DFT results

formula & symmetry & case & theory & remark & calculated band gap [eV] & experimental value \\
\hline
FeCoNi & P3m1 & using the RuCoNi cell parameters & DFT-HSE06 & doubtful: the cell isn't fully relaxed & 0.00 & - \\
Pd$_{15}$AgSn$_{4}$ & P4/mmm & - & SG4 & - & 0.00 & - \\
hcp ruthenium metal & - & ε$_{biax}$ = +1.6% in the (0001) plane, all other strains zero & sX-LDA & - & 0.00 & unstrained Ru (hexagonal, P63/mmc): band gap 0 eV (a metal, no gap) \\
Y$_{6}$WO$_{12}$ & R-3 & +1% [0001] uniaxial strain & DFT-HSE06 & - & 4.66 & - \\
KNbSe$_{2}$ & P6$_{3}$/mmc & - & DFT-PBEsol & - & 0.70 & - \\
Zn$_{3}$STe$_{2}$ & C222 & ε$_{biax}$ = -2.25% in the (001) plane, all other strains zero & HSEsol & - & 1.20 & - \\
ordered In$_{0.75}$Ga$_{0.25}$Sb & I-42m & - & HSEsol & - & 0.22 & - \\
ordered Mg$_{0.25}$Cd$_{0.75}$O & Pmmm & - & DFT-PBEsol & - & 0.00 & - \\
Fe4CoSn2 & R-3m & at 12 GPa & PBEsol+DMFT & - & 0.00 & - \\
C$_{6}$H$_{10}$Cl$_{4}$N$_{4}$Pt & P-1 & - & HSE06+D3 & - & 3.87 & - \\
ZrCo$_{5}$ & Cmmm & - & PBEsol+DMFT & - & 0.00 & - \\
Ag3PO4 & I-42m & - & DFT-HSE06 & - & 1.69 & - \\
HfPd6Ag & Amm2 & - & DFT-r2SCAN & - & 0.00 & - \\
SrSnF6 & R-3 & - & DFT-HSE06 & - & 7.97 & - \\
NaAg$_{3}$HfS$_{4}$ & P-42m & - & DFT-r2SCAN & - & 1.50 & - \\
cadmium thioindate & R-3m & - & SCAN0 & - & 2.43 & CdIn2S4 (Fd-3m): band gap 2.28 eV (300 K, indirect, absorption) \\
Mg$_{4}$Au$_{3}$Pb & R-3m & - & DFT-HSE06 & - & 0.00 & - \\
CrSbF$_{6}$ & R-3 & - & HSE03 & - & 4.02 & - \\
Cu2SrGeS4 & I-42m & - & DFT-HSE06 & - & 2.11 & Cu2SrGeS4 (trigonal): band gap 2.8 eV \\
KLuO2 & P63/mmc & at 5 GPa & PBEsol0 & - & 6.31 & - \\
TiMo2S6 & P-31m & - & DFT-HSE06 & - & 0.00 & - \\
ScMn$_{2}$ & Fd-3m & using the ScOs$_{2}$ cell parameters & DFT-HSE06 & - & 0.00 & - \\
h-boron nitride & P6$_{3}$/mmc & uniaxial [1-100] strain of -3.6%, laterally clamped & HSE06@PBE & - & 4.97 & unstrained BN (hexagonal, P63/mmc): band gap 6.4 eV (approximate) \\
Pb3Sn2HgS6 & C2/m & on the lattice of Pb3Sn2HgSe6 & vdW-DF2 & - & 0.79 & - \\